{"compound": "gas-phase TS connecting the reactants C6H5NH2 and Si(OCH3)(OSiH3)3 with the products Si(OH)(OSiH3)3 and C6H5NHCH3", "system": "singlet path; second reactant: a molecular model of a methoxy group; surface modeled: silica", "method": "ωB97X-D3(BJ)", "magnitude of ν_imag [cm-1]": 701, "net charge of the first reactant fragment from Hirshfeld population analysis [e]": 0.21}
{"compound": "transition state of the gas-phase ligand exchange SiH(N(CH3)2)3 + AlH3 → SiH2(N(CH3)2)2 + AlH2(N(CH3)2)", "system": "via the spin-singlet route", "method": "ωB97X-D3(BJ)", "magnitude of ν_imag [cm-1]": 183, "N–Al bond length (additional bond between the reactants) [Å]": 2.43, "N-Al MBO (additional reactant–reactant bond)": 0.21, "Si–Al bond length (additional bond between the reactants) [Å]": 2.56, "Si-Al MBO (additional reactant–reactant bond)": 0.18, "net charge of the first reactant fragment from Hirshfeld population analysis [e]": 0.14}
{"compound": "the transition state of the gas-phase silylation SiBr4 + Si2H6 → SiH3SiBr3 + SiH3Br", "system": "singlet path", "method": "ωB97X-D3(BJ)", "magnitude of ν_imag [cm-1]": 267, "Si-Si bond length for the extra bond linking the two reactants [Å]": 2.85, "Mayer bond order (MBO) of the additional Si···Si interaction between the reactants": 0.28, "net charge of the first reactant fragment from Hirshfeld population analysis [e]": -0.16}
{"compound": "the transition state of the gas-phase protolysis Ni(CH2CHCH2)Cp + HCOOH → Ni(HCOO)Cp + CH3CHCH2", "system": "singlet path", "method": "ωB97X-D3(BJ)", "remark": "spin-contaminated", "magnitude of ν_imag [cm-1]": 1195, "net charge of the first reactant fragment from Hirshfeld population analysis [e]": 0.04, "magnitude of the net spin population on the first reactant's atoms": 0.03}
{"compound": "transition state for the oxidative addition reaction Mo(CO)5 + H2O → MoH(OH)(CO)5 in the gas phase", "system": "via the spin-singlet route", "method": "ωB97X-D3(BJ)", "magnitude of ν_imag [cm-1]": 1105, "C–H bond length (additional bond between the reactants) [Å]": 1.69, "C-H MBO (additional reactant–reactant bond)": 0.20, "net charge of the first reactant fragment from Hirshfeld population analysis [e]": 0.21}
{"compound": "transition state for the oxidative addition reaction IrCl(CO)3 + Si2H6 → Ir(SiH3)2Cl(CO)3 in the gas phase", "system": "via the spin-singlet route", "method": "ωB97X-D3(BJ)", "magnitude of ν_imag [cm-1]": 190, "net charge of the first reactant fragment from Hirshfeld population analysis [e]": 0.05}
{"compound": "the transition state of the gas-phase addition WO2Cl2 + BH3 → WH(O)(BH2O)Cl2", "system": "singlet path, step 2 of 2", "method": "ωB97X-D3(BJ)", "magnitude of ν_imag [cm-1]": 131, "net charge of the first reactant fragment from Hirshfeld population analysis [e]": -0.06}
{"compound": "activated complex in the gas-phase protolytic reaction between SiCl4 and HI that yields SiCl3I and HCl", "system": "via the spin-singlet route", "method": "ωB97X-D3(BJ)", "magnitude of ν_imag [cm-1]": 434, "net charge of the first reactant fragment from Hirshfeld population analysis [e]": 0.02}
{"compound": "the transition state of the gas-phase reaction SiCl(CH3)3 + Si(O)(OSiH3)3 → SiCl(CH2)(CH3)2 + Si(OH)(OSiH3)3", "system": "doublet path; second reactant: a molecular model of a non-bridging oxygen, which is an Si-O radical; surface modeled: silica", "method": "ωB97X-D3(BJ)", "magnitude of ν_imag [cm-1]": 563, "net charge of the first reactant fragment from Hirshfeld population analysis [e]": 0.19, "fragment spin population of reactant 1": 0.33}
{"compound": "the transition state of the gas-phase reaction Si(CH3)3(NHSi(CH3)3) + HOSiH2OSiH2OH → Si(CH3)3(OSiH2OSiH2OH) + Si(CH3)3(NH2)", "system": "singlet path; path: proton relay through the neighboring OH; second reactant: a molecular model of a pair of neighbouring silanols; surface modeled: silica", "method": "ωB97X-D3(BJ)", "magnitude of ν_imag [cm-1]": 73, "net charge of the first reactant fragment from Hirshfeld population analysis [e]": 0.48}
{"compound": "transition state of the gas-phase reaction Hf(CH3O)3Cp + HOSiH2OSiH2OH → Hf(OSiH2OSiH2OH)(CH3O)2Cp + CH3OH", "system": "singlet path; path: direct proton transfer from the second OH; second reactant: a molecular model of a pair of neighbouring silanols; surface modeled: silica", "method": "ωB97X-D3(BJ)", "magnitude of ν_imag [cm-1]": 252, "Hf–O bond length (additional bond between the reactants) [Å]": 2.35, "Hf-O MBO (additional reactant–reactant bond)": 0.42, "net charge of the first reactant fragment from Hirshfeld population analysis [e]": -0.02}
{"compound": "activated complex in the gas-phase protolytic reaction between Ga(CH3)3 and HCl that yields Ga(CH3)2Cl and CH4", "system": "via the spin-singlet route", "method": "ωB97X-D3(BJ)", "magnitude of ν_imag [cm-1]": 851, "net charge of the first reactant fragment from Hirshfeld population analysis [e]": 0.06}